| Compound | Symmetry | Functional | Calculated band gap [eV] |
|---|---|---|---|
| Pd5NiGe4 | Pm, #6 | HSE | 0.00 |